DFT results

With AM05, we obtain for PtCoMnMg (No. 111) (biaxially strained by +2% in the (100) plane) a net magnetic moment of 1.18 μB/atom. Calculations on Ni8FeCo (Cmmm) with DFT-PBEsol (remark: doubtful: the average over energy may be far from the value at the Fermi level itself, and can even change the other way) yield a density of states within about 0.2 eV of the Fermi level of 1.271 states/eV per atom.